Computed values

When rhombohedral NiMg<sub>7</sub>O<sub>8</sub> (R-3m, #166) is calculated with r2SCAN+U, the calculated density is 3.99 g/cm³ and the decomposition energy ΔE<sub>d</sub> (compound minus competing phases) is 6 meV per atom.
Measurements on Th3P4 (I-43d) find a density of 8.506 g/cm³ (X-ray). We ran r2SCAN+rVV10 on cubic Th<sub>3</sub>P<sub>4</sub> (I-43d, #220) and found that its calculated density is 8.41 g/cm³, its decomposition energy ΔE<sub>d</sub> (compound minus competing phases) is -103 meV per atom and its atomization energy per atom is 6.37 eV per atom.
When cubic GaIn<sub>2</sub>O<sub>4</sub> (Fd-3m, #227) is calculated with DFT-r2SCAN, the calculated density is 6.65 g/cm³, the decomposition energy ΔE<sub>d</sub> (compound minus competing phases) is 212 meV per atom, the atomization energy per atom is 4.35 eV per atom and the electronic density of states at the Fermi level N(E<sub>F</sub>) is 0.19 per eV per atom.
We ran DFT-r2SCAN on Si16C15N (I-43m) and found that its calculated density is 3.26 g/cm³, its decomposition energy ΔE<sub>d</sub> (compound minus competing phases) is 38 meV per atom, its atomization energy per atom is 6.37 eV per atom and its electronic density of states at the Fermi level N(E<sub>F</sub>) is 0.06 per eV per atom.
When ScTiN2 (R-3m) is calculated with DFT-r2SCAN, the calculated density is 4.85 g/cm³, the decomposition energy ΔE<sub>d</sub> (compound minus competing phases) is -2 meV per atom and the electronic density of states at the Fermi level N(E<sub>F</sub>) is 0.33 per eV per atom.
We ran DFT-PBEsol on hexagonal YLiSi (P6<sub>3</sub>/mmc, #194) and found that its calculated density is 3.61 g/cm³, its decomposition energy ΔE<sub>d</sub> (compound minus competing phases) is 72 meV per atom and its electronic density of states at the Fermi level N(E<sub>F</sub>) is 0.31 per eV per atom.
We ran r2SCAN+U on monoclinic NiCs<sub>3</sub>O<sub>3</sub> (C2/m, #12) and found that its calculated density is 5.20 g/cm³ and its decomposition energy ΔE<sub>d</sub> (compound minus competing phases) is 9 meV per atom.
When cubic Zn<sub>3</sub>Fe (Pm-3m, #221) is calculated with DFT-r2SCAN, the calculated density is 8.04 g/cm³, the decomposition energy ΔE<sub>d</sub> (compound minus competing phases) is 2 meV per atom, the atomization energy per atom is 2.29 eV per atom and the electronic density of states at the Fermi level N(E<sub>F</sub>) is 0.35 per eV per atom.
When triclinic Ga<sub>2</sub>YLuBa<sub>4</sub>O<sub>10</sub> (P-1, #2) is calculated with DFT-r2SCAN, the calculated density is 6.28 g/cm³, the decomposition energy ΔE<sub>d</sub> (compound minus competing phases) is -4 meV per atom and the atomization energy per atom is 5.84 eV per atom.
We ran DFT-r2SCAN on trigonal In<sub>4</sub>O (P-3m1, #164) and found that its calculated density is 7.09 g/cm³, its atomization energy per atom is 3.08 eV per atom and its electronic density of states at the Fermi level N(E<sub>F</sub>) is 0.30 per eV per atom.
When tetragonal BaRbP (P-42<sub>1</sub>m, #113) is calculated with r2SCAN+rVV10, the calculated density is 3.43 g/cm³, the decomposition energy ΔE<sub>d</sub> (compound minus competing phases) is 72 meV per atom and the atomization energy per atom is 3.03 eV per atom.
We ran r2SCAN+U on orthorhombic VCrAgO<sub>3</sub>F<sub>3</sub> (Pnma, #62) and found that its calculated density is 4.63 g/cm³.
When tetragonal SrTe<sub>3</sub> (P-42<sub>1</sub>m, #113) is calculated with r2SCAN+rVV10, the calculated density is 5.92 g/cm³, the decomposition energy ΔE<sub>d</sub> (compound minus competing phases) is 74 meV per atom and the atomization energy per atom is 3.29 eV per atom.
As measured, TiN (Fm-3m) has a density of 5.4 g/cm³ (cubic (fcc)) and a cohesive energy of 6.6 eV per atom (NaCl type). When rock-salt TiN (Fm-3m, #225) is calculated with DFT-r2SCAN, the calculated density is 5.42 g/cm³, the decomposition energy ΔE<sub>d</sub> (compound minus competing phases) is -67 meV per atom, the atomization energy per atom is 6.68 eV per atom and the electronic density of states at the Fermi level N(E<sub>F</sub>) is 0.41 per eV per atom.
We ran DFT-r2SCAN on rhombohedral HfScN<sub>2</sub> (R-3m, #166) and found that its calculated density is 9.10 g/cm³, its decomposition energy ΔE<sub>d</sub> (compound minus competing phases) is -3 meV per atom, its atomization energy per atom is 7.10 eV per atom and its electronic density of states at the Fermi level N(E<sub>F</sub>) is 0.22 per eV per atom.
When tetragonal BaCaLa2O2F6 (P4mm) is calculated with DFT-r2SCAN, the calculated density is 5.10 g/cm³, the decomposition energy ΔE<sub>d</sub> (compound minus competing phases) is 30 meV per atom and the atomization energy per atom is 6.07 eV per atom.